{"compound": "La2SnSe", "space_group": "Cmcm", "method": "r²SCAN+rVV10", "remark": "metallic, and in good metals electrons carry most of the heat", "K/G": 1.97, "longitudinal wave velocity [km/s]": 4.10, "transverse sound velocity [km/s]": 2.25, "mean sound speed [km/s]": 2.51, "Debye temperature [K]": 240, "lower limit of lattice thermal conductivity [W/m-K]": 0.49}
{"compound": "tetragonal Ir₅Rh", "space_group": "P4/mmm, tetragonal", "method": "r2SCAN", "density of states at the Fermi level with spin-orbit coupling [per eV per atom]": 0.91, "SOC-corrected cohesive energy [eV/atom]": 6.22}
{"compound": "tetragonal AlZnV₂", "space_group": "P4/mmm, tetragonal", "method": "r2SCAN", "remark": "With all its spins parallel, the crystal lies 146 meV per spin above this order in r2SCAN, which is far less than in the model. So its spins don't follow the model, and none of these values can be relied on", "Néel transition temperature [K]": 1560, "magnetic ordering temperature in the mean-field approximation [K]": 2010, "asymptotic Curie temperature [K]": -1910, "magnon energy bandwidth [meV]": 689, "speed of the fastest magnons [km/s]": 200}
{"compound": "tetragonal Pt₄Sc₃Ca", "space_group": "P4/mmm, tetragonal", "method": "r2SCAN", "Ca 3d projected DOS at the Fermi level (states/eV per Ca atom)": 0.24, "Sc 3d projected DOS at the Fermi level (states/eV per Sc atom)": 0.53, "Pt 5d projected DOS at the Fermi level (states/eV per Pt atom)": 0.21}